Calculated properties

Compound & Space group & Functional & Remark & Mixing enthalpy with respect to P21/m Sc$_2$InN$_3$ and P21/m Ga$_2$InN$_3$ [meV per atom] \\
\hline
monoclinic In$_2$Ga$_3$ScN$_6$ & Pm & DFT (PBEsol) & doubtful: the cell and its end members may not have kept one structure & 40.88 \\